Calculated properties

According to PBE+D3(BJ), ordered Al$_{0.5}$In$_{0.25}$Ga$_{0.25}$Te$_{0.375}$Se$_{0.625}$ (No. 6) has a formation energy of -0.46 eV/atom.
According to PBE, ordered GeS$_{0.5}$Te$_{0.5}$ (No. 8) has a formation energy of -0.15 eV/atom.
According to MACE-MPA-0 (machine-learned potential), HfNbC$_2$ (No. 166) has a formation energy of -0.82 eV/atom.
According to LDA, ordered Sc$_{0.6}$Al$_{0.4}$N (No. 71) (remark: doubtful: it includes the strain energy of another functional's geometry) has a formation energy of -1.98 eV/atom.